Calculated properties

Calculations on the (11-20) surface of rhombohedral Zn4S3Te (R3m) (7.8 Å thick) with PBEsol yield an ionization energy of 5.55 eV.
Calculations on the (100) surface of orthorhombic cesium lithium antimonide CsLi2Sb (Pmmn) (19.1 Å thick) with r²SCAN-L yield an ionization energy of 3.36 eV.